[DFT-HSE06] SrPt6Ga4 [P-6m2], neutral Ga vacancy (9-fold site), 33-atom cell: density of states within about 0.4 eV of the Fermi energy = 0.226 states/eV per atom
[BEEF-vdW] monoclinic Pd2Au16In9 [No. 8], far pair: density of states within about 0.4 eV of the Fermi energy = 0.327 states/eV per atom
[BEEF-vdW] tetragonal TiFePt14 [No. 123], neutral Va_Pt (site 5 of 5), 32-atom cell: density of states within about 0.4 eV of the Fermi energy = 1.041 states/eV per atom, spin polarization near E_F = -4.03 %, cell spin magnetic moment = 9.078 μ_B, maximum local spin moment = 3.240 μ_B
[WC] orthorhombic La2PtPdP2 [No. 38]: density of states within about 0.4 eV of the Fermi energy = 0.409 states/eV per atom
[DFT-PBEsol] monoclinic Sr2FePbO6 [No. 14], neutral Fe_Pb, 40-atom cell (remark: not the ground state): density of states within about 0.4 eV of the Fermi energy = 0.229 states/eV per atom, spin polarization near E_F = -23.10 %, cell spin magnetic moment = 17.54 μ_B, maximum local spin moment = 2.905 μ_B
[DFT-HSE06] orthorhombic Sr2Zn5Ge3 [No. 35]: density of states within about 0.4 eV of the Fermi energy = 0.214 states/eV per atom
[DFT-HSE06] Hf2MoC2N [Imm2]: density of states within about 0.4 eV of the Fermi energy = 0.275 states/eV per atom
[DFT (LDA)] tetragonal SrGa6 [No. 123], neutral H_i, 28-atom cell: density of states within about 0.4 eV of the Fermi energy = 0.312 states/eV per atom
[DFT-HSE06] monoclinic Ba2PtZn2 [No. 12]: density of states within about 0.4 eV of the Fermi energy = 0.554 states/eV per atom
[DFT-r2SCAN] Pd3Au12In [P4/mmm]: density of states within about 0.4 eV of the Fermi energy = 0.286 states/eV per atom
[DFT-HSE06] hexagonal Zr3C2Si [No. 194], neutral O_i, 36-atom cell: density of states within about 0.4 eV of the Fermi energy = 0.245 states/eV per atom
[DFT-r2SCAN] monoclinic Hf5ZrFe2 [No. 8] (remark: doubtful: the cells may differ in a second way, such as a distortion that only some of them made, so their differences needn't come from the stated change): density of states within about 0.4 eV of the Fermi energy = 0.996 states/eV per atom, ΔH_mix relative to Zr3Fe (Cmcm) and Hf3Fe (Cmcm) = -2.445 meV atom⁻¹